Calculated properties

Q: What does GGA-PBEsol give for IrFe5 [C2/m]?
A: The atomic volume is 10.6 Å³/atom.

Task: estimate the r²SCAN result for Rb2HfCl4Br2 [C2/m].
Answer: atomic volume 31.0 Å³/atom